| compound | system | functional | remark | result |
|---|---|---|---|---|
| Sr₂ZrO₄ in the Ruddlesden-Popper structure | film with 0% equibiaxial strain in the (001) plane, P42/ncm symmetry, Ruddlesden-Popper prototype cell axes, a ≤ b | DFT-LDA | not checked against measurements | cell parameter a 4.106 Å; cell parameter along the b axis 4.106 Å; c-axis lattice constant 12.280 Å; unit-cell volume per formula unit (V/Z) 103.51 Å3; mean bridging-anion bond angle between neighbouring octahedra 169.2 degrees |
| Mg+Ti co-substituted rocksalt AlN (cation-site fractions: 4.17% Mg, 4.17% Ti) | fully relaxed, single Al₄₄Mg₂Ti₂N₄₈ SQS | GGA-PBEsol | not checked against measurements | unit-cell parameter a 4.066 Å |